Q: What does PBEsol on HSE06 geometries give for Cr on Ge's site in rutile GeO2 (space group P42/mnm) (charge 0, spin 1, about D2h symmetry, nucleus: Ge with 6 O at 1.86 to 1.91 Å, 2.87 Å from the atom with the most spin, mean of 2 alike)?
A: The net unpaired spin inside the atomic Voronoi polyhedron is 0.011 electrons.

Q: What does HSE06 on r2SCAN geometries give for an O atom (bonded to 3 In and 1 Ga; 3.64 Å from the defect) at an O vacancy holding two H (charge 0; as two H on metals; the missing O was bonded to 4 In; nearest metals In at 2.1 Å, In at 2.2 Å, In at 2.4 Å, In at 2.6 Å and In at 3.8 Å) in amorphous In-Ga-Zn oxide (In:Ga:Zn = 3:1:1) (remark: such values missed their lab check; a learned potential made the glass; the structure isn't a minimum in HSE06)?
A: The oxygen-17 quadrupolar coupling C_Q is 2.23 MHz.

Q: What does HSE06 give for C_N–C_N in AlN (charge +1, spin 1/2, about Cs symmetry, nucleus: Al with 3 N at 1.89 Å and 2 C at 1.94 to 2.30 Å, 1.94 Å from the atom with the most spin) (remark: this charge is never the stable one; the isotropic part lacks core polarization)?
A: The a_iso(²⁷Al) is -8.93 MHz and the ²⁷Al anisotropic hyperfine constant b (A∥ = a + 2b) is -0.60 MHz.

Q: What does a mean-field microkinetic model on optB88-vdW//rev-vdW-DF2 (worse than guessing on published processes) give for the NiCl2/N2H4 thermal ALD process for Ni on Ni(111) (doses: 10 Pa for 2 s then 100 Pa for 10 s, with 5 s purges) (remark: this model missed its lab check; growth may be false or begin too cold, as the functionals may put it too far downhill; saturation is unsure, as dense layers rebuild the surface; no growth of Ni, with solid Ni3N (which is unstable to its elements at 300 °C, and so stands for an impure film) favoured)?
A: The net Ni deposition per ALD cycle at 100 °C is 0.00 atoms/nm² and the net Ni deposition per ALD cycle at 200 °C is 0.031 atoms/nm².

Task: estimate the r2SCAN result for a regular As-As bond with an added H atom near the Al2O3/As-terminated In0.5Ga0.5As(001) interface (1.2 Å deep in In0.5Ga0.5As, measured from interface 2, its As-terminated (001) bottom face adjoining Al2O3) (remark: one site in one model; a lower state of another sort isn't counted; the passivant doesn't stay bonded at the defect; not checked against measurements).
Answer: H passivation (binding) energy vs. interstitial H at 9.1 Å depth in In0.5Ga0.5As, EF − E_VBM = 0 in In0.5Ga0.5As, positive if bound 1.29 eV, binding energy of H (positive for bound) referenced to the H interstitial 9.1 Å deep in In0.5Ga0.5As, EF at midgap of In0.5Ga0.5As 1.29 eV and binding energy (bound if positive) versus interstitial H at a depth of 9.1 Å in In0.5Ga0.5As, Fermi energy at the CBM of In0.5Ga0.5As 1.29 eV

Task: estimate the PBEsol result for the band of the rock of CH2 bonded to C and three Ru (2 modes per cell) at the reacting site after the step ZnEt* → Zn* + Et* (earlier: ZnEt2 dissociates at its bond to Et) on bare Ru(0001) (1.0 nm² cell) (remark: not checked against measurements; the product may have lower forms).
Answer: integrated IR absorption intensity per cell, polarised along the surface normal 0.0 km/mol

Q: What does ωB97M-V/C-PCM//B3LYP-D4 give for the oxidation of the Si–Si bond in the silicon cluster model SiH(SiH3)2-SiH3 by HO2⁻ in aqueous solution (explicit solvation by 6 extra waters, 1 molar etchant, oxidation in more than one elementary step) (remark: this method missed its lab check; the change with temperature is unreliable)?
A: The per-bond log10 TST rate (rate in s⁻¹) for 1 M etchant at T = 80 °C is 3.2.

Q: What does optB86b-vdW on r2SCAN geometries give for vacancy-assisted Os migration in WC (space group P-6m2) (on the C sublattice, in a pair with one C vacancy) (remark: not checked against measurements; the host rearranges differently round the pair and the lone vacancy)?
A: The binding energy of the solute–vacancy pair (positive values mean binding) is 1.55 eV.